- dissociation step Mo(PF<sub>3</sub>)<sub>3</sub>(a) → Mo(PF<sub>3</sub>)<sub>2</sub>(a) + PF<sub>3</sub>(a) on the Si-terminated (10-11) slab of hexagonal MoSi<sub>2</sub>: RPBE//rev-vdW-DF2 activation barrier from the adsorbed reactant 1.56 eV
- bixbyite lanthanum sesquioxide, point defect Cu<sub>i</sub>: r²SCAN (remark: a lower state may be missing; the spin is unsure) unpaired electrons (charge +3) 0.0, unpaired electrons (charge +2) 1, unpaired electrons (charge +1) 0.0, unpaired electrons (charge -1) 0.0, local moment on the Cu atom (charge +2, in its PAW sphere) 0.51 μB
- reaction Ni(tmeda)Cl2* + SiH3* → Ni(tmeda)Cl* + SiH3Cl* on Ni/Si-terminated NiSi(010) (axes b < a < c), tmeda: tetramethylethylenediamine: RPBE//rev-vdW-DF2 (remark: this method puts whole depositions too far uphill; a pose with a barely broken bond is lower; may include a sideways shift of the top layer, which this method favours) reaction energy (each species adsorbed separately) -0.19 eV
- bare Ni(111), etch step CF4(g) → CF3 (on 1 Ni) + F (on 3 Ni) (CF4 breaking its C-F bond), 0.83 nm² cell: r²SCAN+rVV10 zero-point correction to the activation barrier (from the adsorbed state) -0.10 eV, zero-point correction to the transition-state energy (relative to the separated reactants) -0.09 eV, zero-point correction to the adsorption energy before reaction 0.01 eV, zero-point correction to the reaction energy (from the separated reactants to the product) -0.07 eV